First-principles data

[r²SCAN] SrCl2F8 [I422, no. 97]: electrons per atom (filled shells, Cl 3p) = 3.4, band centre from the valence band top (filled shells, Cl 3p) = -4.37 eV, electrons per atom (filled shells, F 2p) = 5.4, band centre from the valence band top (filled shells, F 2p) = -2.62 eV
[HSE] Na4DySc3Te8 [R-3m, no. 166] (remark: 4f levels left out): theoretical band gap with spin-orbit coupling = 1.18 eV